formula & space group & system & theory & result \\
\hline
beta-Si3N4 & - & C substituting for N, charge 0, spin 1/2, on the N site with 3 Si at a mean 1.73 Å, about C3h symmetry, nucleus: N with 3 Si at 1.73 Å, 5.79 Å from the atom with the most spin, mean of 2 alike & PBEsol on HSE06 geometries & ¹⁴N Fermi contact hyperfine constant 0.32 MHz; nitrogen-14 anisotropic hyperfine parameter (A∥ − a)/2 0.32 MHz; ¹⁴N nuclear quadrupole coupling constant -2.10 MHz; net unpaired spin inside the atomic Voronoi polyhedron 0.006 electrons \\
wurtzite AlN & - & P substituting for N, charge +1, spin 1/2, about C3v symmetry, nucleus: N with 4 Al at 1.88 to 1.91 Å, 3.15 Å from the atom with the most spin, mean of 3 alike & DD-PBE0 on HSE06 geometries & ¹⁴N Fermi contact hyperfine constant 4.14 MHz; nitrogen-14 anisotropic hyperfine parameter (A∥ − a)/2 2.40 MHz; ¹⁴N nuclear quadrupole coupling constant 0.21 MHz; net unpaired spin inside the atomic Voronoi polyhedron 0.044 electrons \\
hexagonal GaN & - & Ni substituting for Ga, charge -1, spin 1, about C1 symmetry, nucleus: N with 3 Ga at 1.90 to 1.92 Å and 1 Ni at 2.01 Å, 2.01 Å from the atom with the most spin, the higher in isotropic coupling's size of 2 such & HSE06 & ¹⁴N Fermi contact hyperfine constant 8.43 MHz; nitrogen-14 anisotropic hyperfine parameter (A∥ − a)/2 1.76 MHz; ¹⁴N nuclear quadrupole coupling constant -0.82 MHz; electric field gradient asymmetry parameter 0.28; net unpaired spin inside the atomic Voronoi polyhedron 0.063 electrons; s-projected spin magnetization within the atom's PAW sphere 0.006 electrons \\
sinoite (Si2N2O) & - & Cu substituting for Si, charge -1, spin 1, about C1 symmetry, nucleus: N with 2 Si at 1.67 Å and 1 Cu at 1.87 Å, 1.87 Å from the atom with the most spin & HSE06 & ¹⁴N Fermi contact hyperfine constant 8.46 MHz; nitrogen-14 anisotropic hyperfine parameter (A∥ − a)/2 4.67 MHz; ¹⁴N nuclear quadrupole coupling constant -1.74 MHz; electric field gradient asymmetry parameter 0.30; net unpaired spin inside the atomic Voronoi polyhedron 0.185 electrons; s-projected spin magnetization within the atom's PAW sphere 0.008 electrons \\
h-BN & P63/mmc & vacancy of B, at the measured lattice, charge -2, spin 1/2, about Cs symmetry, nucleus: N with 3 B at 1.43 to 1.61 Å, part of the defect, 2.97 Å from the atom with the most spin & HSE06 & ¹⁴N Fermi contact hyperfine constant -0.94 MHz; nitrogen-14 anisotropic hyperfine parameter (A∥ − a)/2 -0.12 MHz; ¹⁴N nuclear quadrupole coupling constant -2.99 MHz; electric field gradient asymmetry parameter 0.37; net unpaired spin inside the atomic Voronoi polyhedron -0.001 electrons \\